DFT results

| Compound | Case | Functional | Remark | Result |
|---|---|---|---|---|
| reaction SiIOC(CH3)(CHC(CH3)(O))* → acac* + SiI* on Ni/Si-terminated NiSi(010) (axes b < a < c) | acac: acetylacetonate | rev-vdW-DF2 | this method missed its lab check | activation barrier relative to the adsorbed reactant 0.03 eV |
| reaction AlH2(hfac)* → AlH(hfac)* + H* on Al/Cu-terminated θ-CuAl2(101) | hfac: hexafluoroacetylacetonate | rev-vdW-DF2 | this method missed its lab check; the barrier may be too low, as DFT didn't follow the whole path | activation barrier relative to the adsorbed reactant 0.39 eV; ETS relative to the gas-phase reactant -1.63 eV |
| reaction Ru(cymene)(chd)* → Ru(chd)* + cymene* on Ru(10-15) precovered with 5.9 O per nm² | 1.69 nm² cell, chd: 1,3-cyclohexadiene, cymene: p-cymene | rev-vdW-DF2 | this method missed its lab check on clean surfaces' barriers; the layer rearranges into a higher form than its reference, and a lower one may exist; an adsorbate's ring lies on the surface, and has nearly left its metal; an adsorbed state may be short-lived; it may split as it lands; the barrier may be far too high, as the path may not begin at the reactant's lowest pose; the search may have missed a lower arrangement of the layer; the path may rise further; only an estimate, as no saddle converged | activation barrier relative to the adsorbed reactant 0.69 eV |
| reaction AlH3(N(CH3)3)* → AlH3* + N(CH3)3* on Al-terminated RuAl(100) precovered with 22.3 Ru per nm² | simulation cell of 1.07 nm² in the surface plane | RPBE//rev-vdW-DF2 | a bond is so stretched that an adsorbate may be little more than its pieces; the program warned about an electronic state; a pose with a barely broken bond is lower; an adsorbed state may be short-lived; it may split as it lands; the layer has a lower arrangement that the search missed; the layer is metastable | activation barrier relative to the adsorbed reactant 1.79 eV |
| reaction Rh(acac)(cod)* → Rh(CH3C(O)CHC(CH2)O)(cod)* + H* on Rh(111) precovered with 15.9 Zn per nm² | 1.57 nm² cell, acac: acetylacetonate, cod: 1,5-cyclooctadiene | RPBE//rev-vdW-DF2 | the reactant is unbound in this method, so this means little | activation barrier relative to the adsorbed reactant 2.43 eV |
| the reaction Ti(CH3)2Cp2* → Ti(cyclo[CCHCHCHCH])(CH3)2(Cp)* + H* on Si-terminated C54-TiSi2(111) precovered with 13.2 H per nm² | 1.82 nm² cell | optB88-vdW//rev-vdW-DF2 | the same calculation in rev-vdW-DF2 missed its lab check on clean surfaces' barriers; the surface itself rearranges; the layer rearranges into a lower form than its reference; the layer has a lower arrangement that the search missed; counts from the reactant's rearranged layer; the top may be too high, as its layer is in a higher form than the reactant's; the search may have missed a lower arrangement of the layer; may include a further rebuilding of the surface | activation barrier relative to the adsorbed reactant 1.74 eV |
| the reaction Al(CH3)I* → AlI* + CH3* on Al/Cu-terminated η2-CuAl(001) (axes b < c < a) | - | optB88-vdW//rev-vdW-DF2 | the same calculation in rev-vdW-DF2 missed its lab check | activation barrier relative to the adsorbed reactant 0.61 eV |
| SiI3OH(a) → SiI3(a) + OH(a) at the Si-terminated Mo5Si3(110) surface | - | optB88-vdW//rev-vdW-DF2 | the same calculation in rev-vdW-DF2 missed its lab check; an adsorbed state has a lower form, perhaps behind a barrier; the path may rise further; only an estimate, as no saddle converged | activation barrier relative to the adsorbed reactant 0.19 eV |